We ran PBE on Ti₂SiGe₃ in C222 (biaxially strained by +1% in the (001) plane) (remark: doubtful: the average over energy may be far from the value at the Fermi level itself, and can even change the other way) and found that its density of states within about 0.4 eV of the Fermi level is 0.356 states/eV per atom.

We ran LDA on Ga3B2P5 in R3m and found that its formation energy is -0.20 eV per atom.

We ran MACE-MPA-0 (machine-learned potential) on monoclinic hafnia in P2₁/c (+2.4% (001) biaxial strain, out-of-plane dimension fixed) and found that its energy relative to the unstrained cell is 20.34 meV/atom and its mean in-plane stress, positive in tension is 10.83 GPa.

When Ti₄IrCu₃ in P4/mmm is calculated with RPBE, the calculated band gap is 0.00 eV.

We ran CHGNet 0.3.0+D3(BJ) (machine-learned potential) on rhombohedral BiAlO3 in R3c and found that its volume is 11.0 Å³ per atom.

We ran r2SCAN on In2GaSe3 in Immm (on the lattice of In2GaTe3) and found that its calculated band gap is 0.00 eV.

When FeCoNi₆ in P4/mmm is calculated with MEAM (force field), the shear modulus (Hill average) is 91.54 GPa, the Young's modulus (Hill average) is 236.6 GPa, the elastic constant C11 is 271.5 GPa, the elastic constant C12 is 150.5 GPa, the elastic constant C13 is 147.3 GPa and the elastic constant C33 is 276.4 GPa.

We ran PET-OMAD-S (machine-learned potential) on AuIn in Cm and found that its formation energy is -0.10 eV per atom. Measurements on AuIn (phase not stated) find a formation enthalpy of -10.8 kcal/mol (298.15 K).

We ran PBEsol on HScO2 in Pmn21 and found that its volume is 9.3 Å³ per atom.

We ran MACE-MPA-0 (machine-learned potential) on ScYN₂ in P4/mmm (in the unit cell of ScInN₂) and found that its bulk modulus is 235 GPa.

We ran PBEsol+D3 on calcium sulphate in F-43m (at p = 1 GPa) and found that its calculated band gap is 5.24 eV.

We ran PBEsol on hafnium titanate in Pmmn (at p = 4 GPa) (remark: doubtful) and found that its hole mass (harmonic mean over directions) is 1.081 m_e.

When Mg8S7Se in P3m1 (-0.5% uniaxial strain along [0001]) is calculated with r2SCAN, the hole mass (harmonic mean over directions) is 0.772 m_e.

We ran HSE03 on BiGa2N3 in P3m1 (on the lattice of InGa2N3) (remark: doubtful: the step to a band edge, which was taken from another method's bands, may not hold here) and found that its calculated smallest direct gap is 0.546 eV.

When hexagonal Gd2O3 in P-3m1 (-4.5% uniaxial strain along [1-100], other dimensions held) is calculated with HSE06+D3(BJ), the calculated band gap is 5.59 eV. In the lab, unstrained Gd2O3 (Ia-3) shows a band gap of 5.5 eV.

When LaSc in P4/mmm (biaxially strained by -1% in the (001) plane) is calculated with PBEsol, the lattice constant a is 3.582 Å, the lattice constant c is 4.431 Å, the density is 5.371 g/cm³, the mean distance to the nearest neighbour is 3.365 Å, the shortest distance from La to its first shell of neighbours is 3.365 Å and the longest distance from La to its first shell of neighbours is 3.582 Å.